Simulation summary

| formula | space group | system | method | remark | result |
|---|---|---|---|---|---|
| triclinic Gd₃CuO₆ | P-1, triclinic | - | PBEsol | - | harmonic average of the effective mass of holes over crystal directions 1.418 m0; Voigt–Reuss–Hill shear modulus 56.76 GPa; Young's modulus E in the Hill approximation 149.4 GPa; largest on-site spin moment 6.845 μB; Poisson's ratio (Hill) 0.316; longitudinal sound velocity vl (polycrystalline) 5.129 km/s |
| HfW2MoSi8 | Fmmm | Ge substituting for Si (next to 1 Mo, 5 Si and 4 W), 1 in 16 | PET-OMAD-S (machine-learned potential) | - | ΔE_sub 0.62 eV |
| monoclinic Na₂MnGeO₄ | Pc, monoclinic | - | r2SCAN+rVV10 | - | largest on-site spin moment 4.173 μB |
| ZrNb2VN4 | Pmm2 | - | HSE06 | - | formation enthalpy -1.28 eV atom⁻¹ |
| tetragonal Sc₄TiAs₅ | I4/m, tetragonal | neutral scandium vacancy (V_{Sc}), 40-atom supercell, elemental reference states | HSE06 | doubtful: it includes the strain energy of another functional's geometry | energy of formation 4.24 eV |
| tetragonal TiNi₃Zn₂ | P4/mmm, tetragonal | (110) slab, film thickness 7.7 Å | WC | - | electron work function 4.05 eV |
| orthorhombic Ta₅GaSi₂ | Fmmm, orthorhombic | cadmium replacing gallium (Cd_{Ga}), 1/4 substitution | HSE06 | doubtful: it includes the strain energy of another functional's geometry | ΔE_sub 2.32 eV |
| Ba3SSe2 | C2/c | Sb substituting for S, 1 in 6 | r2SCAN | doubtful: two programs disagree under PBEsol | largest on-site spin moment 0.580 μB |
| A15 V₃Sn | Pm-3n, cubic | chromium replacing tin (Cr_{Sn}), 1/8 substitution | HSE06 | - | ΔE_sub 1.79 eV |
| Sc2TiZnN | P2/m | In substituting for Zn, 1 in 6 | r2SCAN | - | cell parameter a 4.149 Å; unit-cell parameter b 4.370 Å; c lattice constant 4.370 Å; mean distance between the dopant and its 12 nearest neighbours 3.075 Å; ΔV/V (per-atom volumes) 0.920 % |
| trigonal CdZn₃S₃Se | P3m1, trigonal | neutral sulfur vacancy (V_{S}) (site 3 of 6), 48-atom supercell, elemental reference states | r2SCAN | - | energy of formation 3.78 eV |
| tetragonal LaVO₄ | I4₁/a, tetragonal | (001) slab, film thickness 5.9 Å | HSE06 | - | computed smallest valence-to-conduction band gap at the same k-point 5.009 eV |